Computed values

Calculations on an O atom (bonded to 1 In and 2 Ga at 1.85 to 2.24 Å) in a-InGaZnO4 model prepared by cooling at 270 K/ps (defect-free, melt-quenched sample 8) with LAK on r2SCAN geometries (remark: such values missed their lab check; a learned potential made the glass) yield a ¹⁷O quadrupolar coupling constant C_Q of 5.08 MHz.